DFT results

Cu2 Mg1 Ta1 in Pmmm was studied in MS-B86bl, where its E_f equals 0.04 eV/atom. Within r²SCAN, Ca2ThTe3S in Amm2 is found to have an E_f of -1.85 eV/atom.